- Ta2Nb4As3Bi3 in Cm, +3% biaxial strain in the (100) plane: r²SCAN DOS near EF (about ±0.4 eV) 0.413 states/eV per atom, energy relative to the unstrained structure 26.39 meV atom⁻¹, mean in-plane stress σ∥ (positive = tensile) 6.763 GPa
- MnGa2Al6 in P-6: HISS DOS near EF (about ±0.4 eV) 0.175 states/eV per atom
- Ta11NbCr4 in Pm-3m, +2% uniaxial strain along [111]: WC DOS near EF (about ±0.4 eV) 1.238 states/eV per atom
- AuCu2GaS4 in Fmm2: r²SCAN DOS near EF (about ±0.4 eV) 0.582 states/eV per atom